{"formula": "triclinic Ga₂Si₄O₁₁", "sg": "P1̄", "xc": "MACE-MPA-0+D3(BJ) (machine-learned potential)", "G_VRH [GPa]": 30.38, "modulus of elasticity (Hill average) [GPa]": 79.47, "Hill-averaged Poisson ratio": 0.308}
{"formula": "SnC5Si2", "sg": "I-4", "xc": "PET-OMAD-S (machine-learned potential)", "G_VRH [GPa]": 163.8, "modulus of elasticity (Hill average) [GPa]": 394.2, "elastic constant C11 [GPa]": 377.0, "elastic constant C12 [GPa]": 136.4, "elastic constant C13 [GPa]": 141.1, "elastic constant C33 [GPa]": 402.4}
{"formula": "MgLiCuZn", "sg": "F-43m", "xc": "HISS", "G_VRH [GPa]": 19.46, "modulus of elasticity (Hill average) [GPa]": 51.59, "elastic constant C11 [GPa]": 55.71, "elastic constant C12 [GPa]": 45.91, "elastic constant C44 [GPa]": 44.10, "Hill-averaged Poisson ratio": 0.325}
{"formula": "cubic NbAgCu₄", "sg": "F4̄3m", "xc": "PET-OMAD-S (machine-learned potential)", "G_VRH [GPa]": 66.67, "modulus of elasticity (Hill average) [GPa]": 175.3, "elastic constant C11 [GPa]": 222.8, "elastic constant C12 [GPa]": 124.6, "elastic constant C44 [GPa]": 81.78, "Hill-averaged Poisson ratio": 0.314}
{"formula": "tetragonal MgCu₂GeTe₄", "sg": "I4̄2m", "xc": "PET-OMAD-S (machine-learned potential)", "G_VRH [GPa]": 17.58, "modulus of elasticity (Hill average) [GPa]": 47.09, "elastic constant C11 [GPa]": 64.20, "elastic constant C12 [GPa]": 42.99, "elastic constant C13 [GPa]": 41.11, "elastic constant C33 [GPa]": 61.32}
{"formula": "monoclinic Pb₂ZnSnSe₄", "sg": "P2/m", "xc": "PET-OMAD-S (machine-learned potential)", "G_VRH [GPa]": 21.01, "modulus of elasticity (Hill average) [GPa]": 55.84, "Hill-averaged Poisson ratio": 0.329, "longitudinal sound speed in the polycrystalline material [km/s]": 3.304, "isotropic aggregate VS [km/s]": 1.668, "θD from the mean sound velocity [K]": 190.1}
{"formula": "cubic TiRuIrAl", "sg": "F4̄3m", "xc": "DFT-PBEsol", "G_VRH [GPa]": 142.5, "modulus of elasticity (Hill average) [GPa]": 358.6, "elastic constant C11 [GPa]": 443.1, "elastic constant C12 [GPa]": 149.4, "elastic constant C44 [GPa]": 139.7, "Hill-averaged Poisson ratio": 0.258}
{"formula": "ZrAuAg2", "sg": "Pmm2", "xc": "PET-MAD-S 1.6 (machine-learned potential)", "remark": "doubtful: it relaxed to a cell whose proportions differ from the given one's by over 8%", "G_VRH [GPa]": 35.59, "modulus of elasticity (Hill average) [GPa]": 96.11, "Hill-averaged Poisson ratio": 0.350, "longitudinal sound speed in the polycrystalline material [km/s]": 3.701, "isotropic aggregate VS [km/s]": 1.777, "θD from the mean sound velocity [K]": 224.7}
{"formula": "Rh3Cu2In", "sg": "P4/mmm", "xc": "PET-OMat-S (machine-learned potential)", "G_VRH [GPa]": 55.50, "modulus of elasticity (Hill average) [GPa]": 150.2, "elastic constant C11 [GPa]": 194.3, "elastic constant C12 [GPa]": 158.9, "elastic constant C13 [GPa]": 149.7, "elastic constant C33 [GPa]": 228.0}
{"formula": "trigonal Cd₂HgSSe₂", "sg": "P3m1", "xc": "SevenNet-0 (machine-learned potential)", "G_VRH [GPa]": 13.07, "modulus of elasticity (Hill average) [GPa]": 35.79, "elastic constant C11 [GPa]": 66.11, "elastic constant C12 [GPa]": 36.51, "elastic constant C13 [GPa]": 33.32, "elastic constant C33 [GPa]": 72.76}
{"formula": "monoclinic ZrGe₂S₅Te", "sg": "Cm", "xc": "rVV10", "G_VRH [GPa]": 12.72, "modulus of elasticity (Hill average) [GPa]": 33.55, "highest zone-center phonon frequency of the computed cell [cm-1]": 345.6, "formation energy referenced to the P31m phases of Ge₃S₅Te and Zr₃S₅Te [meV/atom]": 29.62, "Hill-averaged Poisson ratio": 0.319}
{"formula": "tetragonal ordered ZnS₀.₂₅Se₀.₇₅", "sg": "P4̄m2", "xc": "PET-OMAD-S (machine-learned potential)", "G_VRH [GPa]": 29.66, "modulus of elasticity (Hill average) [GPa]": 77.27, "elastic constant C11 [GPa]": 112.9, "elastic constant C12 [GPa]": 29.53, "elastic constant C13 [GPa]": 53.01, "elastic constant C33 [GPa]": 89.68}